DFT results

Compound; Symmetry; Theory; Result
Nb2Cr3Ga; R-3m; DFT-r2SCAN; "4d-projected local density of states at the Fermi level per eV per niobium atom 0.56; 3d-projected local density of states at the Fermi level per eV per chromium atom 0.56; 4s-projected local density of states at the Fermi level per eV per gallium atom 0.025; 4p-projected local density of states at the Fermi level per eV per gallium atom 0.16"
Mg5VRh6; Cmmm; DFT-r2SCAN; "3d-projected local density of states at the Fermi level per eV per vanadium atom 1.10; 4d-projected local density of states at the Fermi level per eV per rhodium atom 0.46"
Cu3Ga4; C2/m; DFT-r2SCAN; "3d-projected local density of states at the Fermi level per eV per copper atom 0.093; 4s-projected local density of states at the Fermi level per eV per gallium atom 0.079; 4p-projected local density of states at the Fermi level per eV per gallium atom 0.37"
CaMg2Pd3; P4/mmm; DFT-r2SCAN; "3d-projected local density of states at the Fermi level per eV per calcium atom 0.37; 4d-projected local density of states at the Fermi level per eV per palladium atom 0.16"
Pd5Si; Cm; DFT-r2SCAN; "4d-projected local density of states at the Fermi level per eV per palladium atom 0.45; 3p-projected local density of states at the Fermi level per eV per silicon atom 0.27"
Hf3Ti2Al4; C2/m; DFT-r2SCAN; "5d-projected local density of states at the Fermi level per eV per hafnium atom 0.59; 3d-projected local density of states at the Fermi level per eV per titanium atom 1.28; 3p-projected local density of states at the Fermi level per eV per aluminum atom 0.18"
SrCaPd2Sn4; Amm2; DFT-r2SCAN; "4d-projected local density of states at the Fermi level per eV per strontium atom 0.31; 3d-projected local density of states at the Fermi level per eV per calcium atom 0.26; 4d-projected local density of states at the Fermi level per eV per palladium atom 0.15; 5s-projected local density of states at the Fermi level per eV per tin atom 0.062; 5p-projected local density of states at the Fermi level per eV per tin atom 0.31"
La6AgZn3; P21/m; DFT-r2SCAN; "5d-projected local density of states at the Fermi level per eV per lanthanum atom 1.18; 4f-projected local density of states at the Fermi level per eV per lanthanum atom 0.13; 4d-projected local density of states at the Fermi level per eV per silver atom 0.10; 3d-projected local density of states at the Fermi level per eV per zinc atom 0.016"
Zr2TiIr3; Imma; DFT-r2SCAN; "4d-projected local density of states at the Fermi level per eV per zirconium atom 0.57; 3d-projected local density of states at the Fermi level per eV per titanium atom 0.38; 5d-projected local density of states at the Fermi level per eV per iridium atom 0.20"
SrPtZn11; C2/m; DFT-r2SCAN; "4d-projected local density of states at the Fermi level per eV per strontium atom 0.88; 5d-projected local density of states at the Fermi level per eV per platinum atom 0.28; 3d-projected local density of states at the Fermi level per eV per zinc atom 0.008"
Ni4ZnN; C2/c; DFT-r2SCAN; "3d-projected local density of states at the Fermi level per eV per nickel atom 0.64; 3d-projected local density of states at the Fermi level per eV per zinc atom 0.012; 2p-projected local density of states at the Fermi level per eV per nitrogen atom 0.34"
WMo; Cmmm; DFT-r2SCAN; "5d-projected local density of states at the Fermi level per eV per tungsten atom 0.35; 4d-projected local density of states at the Fermi level per eV per molybdenum atom 0.44"
Ce2Co3Ge5; Ibam; DFT-r2SCAN; "5d-projected local density of states at the Fermi level per eV per cerium atom 0.23; 4f-projected local density of states at the Fermi level per eV per cerium atom 2.07; 3d-projected local density of states at the Fermi level per eV per cobalt atom 0.39; 4s-projected local density of states at the Fermi level per eV per germanium atom 0.014; 4p-projected local density of states at the Fermi level per eV per germanium atom 0.13"
Sc2AuIn; Fm-3m; DFT-r2SCAN; "3d-projected local density of states at the Fermi level per eV per scandium atom 0.83; 5d-projected local density of states at the Fermi level per eV per gold atom 0.12; 5s-projected local density of states at the Fermi level per eV per indium atom 0.012; 5p-projected local density of states at the Fermi level per eV per indium atom 0.19"
Hf2Cr2Si2C; C2/m; DFT-r2SCAN; "5d-projected local density of states at the Fermi level per eV per hafnium atom 0.64; 3d-projected local density of states at the Fermi level per eV per chromium atom 1.12; 3p-projected local density of states at the Fermi level per eV per silicon atom 0.14; 2p-projected local density of states at the Fermi level per eV per carbon atom 0.090"
Ag3AuZn4; I4/mmm; DFT-r2SCAN; "4d-projected local density of states at the Fermi level per eV per silver atom 0.033; 5d-projected local density of states at the Fermi level per eV per gold atom 0.051; 3d-projected local density of states at the Fermi level per eV per zinc atom 0.004"